First-principles data

At the LDA level, the (11-20) surface of In2ScAlAs4 (space group P3m1) (6.3 Å film) shows an EA of 4.2 eV. According to LDA, P$_{C}$ in a sheet of C (1 out of 32) (remark: doubtful) has an EA of 4.5 eV. According to LDA, a sheet of InS (space group P63/mmc) (4 layers) has an EA of 5.2 eV. According to r²SCAN, a (010)-oriented surface of SnGe$_2$N$_4$ (space group #11) (6.4 Å thick) has an EA of 5.3 eV. At the r²SCAN level, a (10-10)-oriented surface of hexagonal CdSe (11.4 Å thick) shows an EA of 4.4 eV. In the lab, CdSe (hexagonal, P63mc) shows an electron affinity of 4.95 eV. At the PBE0@PBE level, a 2D sheet of Al$_2$In$_3$GaSe$_6$ (remark: doubtful) shows an EA of 3.4 eV. At the rev-vdW-DF2 level, a 2D sheet of Bi$_5$SbSeTe$_8$ (space group #8) (1-layer) shows an EA of 4.4 eV. At the PBE0@PBE level, a 2D sheet of AlPN$_2$ (space group #12) (1-layer) shows an EA of 3.4 eV. At the PBEsol level, a (100)-oriented surface of Al$_3$As$_2$Sb (space group #119) (8.3 Å thick) shows an EA of 4.1 eV. According to LDA, a 2D sheet of Sc$_2$BiSbSe$_4$Te$_2$ (space group #8) (1-layer) (remark: doubtful) has an EA of 3.4 eV. At the optB88-vdW level, a (11-20)-oriented surface of Mg$_2$Zn$_2$S$_3$Se (space group #156) (5.9 Å thick) shows an EA of 3.2 eV. According to PBE, a (100)-oriented surface of ferroelectric orthorhombic ZrO$_2$ (8.0 Å thick) has an EA of 3.4 eV. Experiment gives ZrO2 (phase not stated) an electron affinity of 2.5 eV. At the PBEsol level, a (100) film of Li2VAlO4 (about 10 Å thick (on the ordered crystal's own axes)) shows an EA of 2.4 eV. According to r²SCAN, a (001)-oriented surface of HfSnO$_4$ (space group #14) (10.7 Å thick) has an EA of 3.9 eV. At the PBE level, a (11-20)-oriented surface of Ga$_3$Al$_2$P$_5$ (space group #160) (5.8 Å thick) shows an EA of 5.0 eV. At the LDA level, a 2D sheet of SnGe$_3$S$_2$Se$_2$ (space group #6) (1-layer) (remark: doubtful) shows an EA of 3.8 eV. According to LDA, the (11-20) surface of MgZn3O4 (space group P3m1) (4.8 Å film) has an EA of 4.2 eV. According to PBE+D3(BJ), a 2D sheet of BiSbSeTe$_2$ (space group #12) (2 layers thick) has an EA of 4.5 eV. At the HSE06 level, a 2D sheet of Bi$_2$InSbTe$_6$ (remark: doubtful) shows an EA of 4.6 eV. At the PBEsol level, the (11-20) surface of Ge5Si (space group P3m1) (8.1 Å film, hydrogen-capped) shows an EA of 3.5 eV. According to HSE06@PBE, a 2D sheet of Ga$_2$SeS (space group #156) (3 layers thick) (remark: doubtful) has an EA of 4.2 eV. At the RPBE level, a (100)-oriented surface of rutile GeO$_2$ (4.4 Å thick) shows an EA of 5.6 eV. According to revPBE+D3(BJ), a slab cut parallel to the (11-20) plane of In$_2$PSb (approximately 9 Å thick, {110} in cubic notation) has an EA of 3.8 eV. At the WC level, a (001)-oriented surface of B1 AgCl (8.2 Å thick) shows an EA of 4.4 eV. Experimentally, AgCl (Fm-3m) has an electron affinity of 3 eV. According to rev-vdW-DF2, a neutral Se vacancy (site 3 of 4) in a sheet of BiSb3Se4Te2 (20-atom cell) has an EA of 4.8 eV. At the PBE+D3(BJ) level, a (11-20)-oriented surface of Li$_3$As (space group #191) (9.0 Å thick) shows an EA of 2.7 eV. At the LDA level, a (11-20)-oriented surface of SnSi$_3$ (space group #156) (hydrogen-terminated film, 6.1 Å thick) shows an EA of 3.3 eV. At the PBE+D3 level, a (0001)-oriented surface of InGaO$_3$ (space group #148) (18.6 Å thick) shows an EA of 4.1 eV. At the r²SCAN level, a (110)-oriented surface of Sc$_4$InN$_5$ (space group #139) (4.5 Å thick) shows an EA of 2.4 eV. According to PBE, a slab cut parallel to the (110) plane of AlAs (ca. 14 Å thick, outermost arsenic exchanged for antimony) has an EA of 4.4 eV. According to PBEsol, the (11-20) surface of CdZnS2 (space group R3m) (8.0 Å film) has an EA of 4.2 eV. According to PBE, the (11-20) surface of rhombohedral CsGeBr3 (space group R3m) (8.0 Å film) has an EA of 3.2 eV.